monoclinic HfO2 (space group P2_1/c), F–Zr defect pair (FO–ZrHf), charge-state-specific ground-state geometry
functional: r2SCAN meta-GGA
remark: not checked against measurements
relaxation volume for q = +1, EF at the VBM: 0.5 Å^3
relaxation volume (charge state +1, electron reservoir at the CBM): 1.4 Å^3
strain derivative of the defect formation energy, dE_f/dε, for biaxial tension in the (001) plane, q = +1, EF at the VBM: -3 meV/%
formation energy change per unit tensile strain under [100] uniaxial stress, q = +1, EF at the valence band maximum: 26 meV/%

α-Al2O3 (space group R-3c), Cl on O's site next to F on O's site, in its lowest form at each charge
functional: HSE06 hybrid DFT
remark: the pair may not be bound; not checked against measurements
relaxation volume for q = +2, EF at the VBM: 15.6 Å^3
relaxation volume (charge state +2, electron reservoir at the CBM): 32.0 Å^3
strain derivative of the defect formation energy, dE_f/dε, for biaxial tension in the (001) plane, q = +2, EF at the VBM: -134 meV/%
lowest slope of formation energy vs. tensile strain among defect orientations, uniaxial stress along [100], charge +2, Fermi level at the valence band maximum: -91 meV/%
maximum strain derivative of the defect formation energy over orientations, uniaxial tension along [100], charge state +2, Fermi level at the VBM: -24 meV/%